Simulation summary

Formula	Space group	Case	Theory	Electron affinity (EA) [eV]
(010)-oriented Sr2FeUO6 surface	P2_1/c	top layer O, then O, from the bulk band edges	r²SCAN+U	3.96
(110)-oriented rocksalt YN surface	Fm-3m	top layer half a layer of YN, then YN, from the bulk band edges	DFT (r2SCAN)	2.82
(01-12)-oriented B6P surface	R-3m	top layer B, then 2 B, from the bulk band edges	hybrid DFT (HSE06)	3.22
(001)-oriented wurtzite-derived Zn3MoN4 surface	-	top layer N, then Zn3Mo, from the bulk band edges	hybrid DFT (HSE06)	4.47